Calculations on antiparallel BL ZrSe<sub>2</sub> in the AbC AcB → AbC BaC sliding transition (at +2% biaxial strain, sites lettered from the bottom, anions in capitals) with rev-vdW-DF2 (remark: the same calculation in r2SCAN+rVV10 missed its lab check; sensitive to the choice of valence shells) yield a shear domain wall width (Frenkel-Kontorova model) of 4.27 nm.
With optB86b-vdW, we obtain for bilayer α-In<sub>2</sub>Se<sub>3</sub> (tetrahedral sides facing away from each other) sliding from AbBcA BaCcB to AbBcA CbAaC stacking (at -2% biaxial strain, sites lettered from the bottom, anions in capitals) (remark: the same calculation in r2SCAN+rVV10 missed its lab check; a layer's own planes slip at some shifts, so it may keep its form only by symmetry; sensitive to the choice of valence shells) a shear domain wall width (Frenkel-Kontorova model) of 3.33 nm.